Calculated properties

We ran binary-encounter-Bethe (BEB) theory on Hartree-Fock orbitals with an ωB97M-V threshold on gaseous IrOF4 (name: tetrafluorooxoiridium) (remark: not checked against measurements; its ionization threshold is unsure; Hartree-Fock's electronic state may differ from DFT's) and found that its peak total electron-impact ionisation cross-section is 8.57 Å² and its incident electron energy at maximum ionization cross section is 122 eV.

We ran binary-encounter-Bethe (BEB) theory on Hartree-Fock orbitals with an ωB97M-V threshold on gaseous MoCpF2 (name: (cyclopentadienyl)difluoromolybdenum) (remark: not checked against measurements; Hartree-Fock's electronic state may differ from DFT's; a ground state's spin is unsure) and found that its peak total electron-impact ionisation cross-section is 16.2 Å² and its incident electron energy at maximum ionization cross section is 87 eV.

When gaseous Sb(CF3) (name: (trifluoromethyl)antimony) is calculated with binary-encounter-Bethe (BEB) theory on Hartree-Fock orbitals with an ωB97M-V threshold (remark: not checked against measurements), the peak total electron-impact ionisation cross-section is 8.28 Å² and the incident electron energy at maximum ionization cross section is 85 eV.

We ran binary-encounter-Bethe (BEB) theory on Hartree-Fock orbitals with an ωB97M-V threshold on gaseous ZnMe(NSi2H6) (name: (disilylamido)(methyl)zinc) (remark: not checked against measurements) and found that its peak total electron-impact ionisation cross-section is 15.4 Å² and its incident electron energy at maximum ionization cross section is 72 eV.

When gaseous PdOBr (name: bromooxopalladium) is calculated with binary-encounter-Bethe (BEB) theory on Hartree-Fock orbitals with an ωB97M-V threshold (remark: not checked against measurements; its ionization threshold is unsure; Hartree-Fock's electronic state may differ from DFT's), the peak total electron-impact ionisation cross-section is 10.1 Å² and the incident electron energy at maximum ionization cross section is 74 eV.

When gaseous AsFCl (name: chlorofluoroarsenic) is calculated with binary-encounter-Bethe (BEB) theory on Hartree-Fock orbitals with an ωB97M-V threshold (remark: not checked against measurements), the peak total electron-impact ionisation cross-section is 7.23 Å² and the incident electron energy at maximum ionization cross section is 76 eV.

We ran binary-encounter-Bethe (BEB) theory on Hartree-Fock orbitals with an ωB97M-V threshold on gaseous HfF4(NMe3) (name: tetrafluoro(trimethylamine)hafnium) (remark: not checked against measurements; Hartree-Fock's electronic state may differ from DFT's) and found that its peak total electron-impact ionisation cross-section is 16.1 Å² and its incident electron energy at maximum ionization cross section is 100 eV.

We ran binary-encounter-Bethe (BEB) theory on Hartree-Fock orbitals with an ωB97M-V threshold on gaseous ZnF(OH) (name: fluoro(hydroxo)zinc) (remark: not checked against measurements) and found that its peak total electron-impact ionisation cross-section is 5.43 Å² and its incident electron energy at maximum ionization cross section is 114 eV.

When gaseous XeF (name: xenon monofluoride) is calculated with binary-encounter-Bethe (BEB) theory on Hartree-Fock orbitals with an ωB97M-V threshold (remark: not checked against measurements; its ionization threshold is unsure), the peak total electron-impact ionisation cross-section is 5.69 Å² and the incident electron energy at maximum ionization cross section is 72 eV.

We ran binary-encounter-Bethe (BEB) theory on Hartree-Fock orbitals with an ωB97M-V threshold on gaseous InH(NMe2) (name: (dimethylamido)hydridoindium) (remark: not checked against measurements) and found that its peak total electron-impact ionisation cross-section is 12.5 Å² and its incident electron energy at maximum ionization cross section is 74 eV.

We ran binary-encounter-Bethe (BEB) theory on Hartree-Fock orbitals with an ωB97M-V threshold on gaseous Hf(OiPr)3 (name: triisopropoxohafnium) (remark: not checked against measurements; Hartree-Fock's electronic state may differ from DFT's) and found that its peak total electron-impact ionisation cross-section is 32.2 Å² and its incident electron energy at maximum ionization cross section is 79 eV.

We ran binary-encounter-Bethe (BEB) theory on Hartree-Fock orbitals with an ωB97M-V threshold on gaseous TeF6 (name: tellurium hexafluoride) (remark: not checked against measurements; its ionization threshold is unsure) and found that its peak total electron-impact ionisation cross-section is 8.42 Å² and its incident electron energy at maximum ionization cross section is 126 eV.

When gaseous Cu(OH) (name: hydroxocopper) is calculated with binary-encounter-Bethe (BEB) theory on Hartree-Fock orbitals with an ωB97M-V threshold (remark: not checked against measurements; Hartree-Fock's electronic state may differ from DFT's), the peak total electron-impact ionisation cross-section is 5.43 Å² and the incident electron energy at maximum ionization cross section is 114 eV.

We ran binary-encounter-Bethe (BEB) theory on Hartree-Fock orbitals with an ωB97M-V threshold on gaseous SiMe3(tBu) (name: (tert-butyl)trimethylsilane) (remark: not checked against measurements) and found that its peak total electron-impact ionisation cross-section is 22.6 Å² and its incident electron energy at maximum ionization cross section is 73 eV.

We ran binary-encounter-Bethe (BEB) theory on Hartree-Fock orbitals with an ωB97M-V threshold on gaseous InMe2(StBu) (name: (tert-butanethiolato)dimethylindium) (remark: not checked against measurements) and found that its peak total electron-impact ionisation cross-section is 24.4 Å² and its incident electron energy at maximum ionization cross section is 72 eV.

We ran binary-encounter-Bethe (BEB) theory on Hartree-Fock orbitals with an ωB97M-V threshold on gaseous Hf(MeCp)2(OMe) (name: methoxobis(methylcyclopentadienyl)hafnium) (remark: not checked against measurements; Hartree-Fock's electronic state may differ from DFT's) and found that its peak total electron-impact ionisation cross-section is 36.0 Å² and its incident electron energy at maximum ionization cross section is 73 eV.